Simulation summary

BeAg2SnTe2S2 in C2, No. 5
functional: SCAN
remark: doubtful: it includes the strain energy of another functional's geometry
mixing enthalpy with respect to I-4 BeAg2SnS4 and I-4 BeAg2SnTe4: 33.34 meV atom⁻¹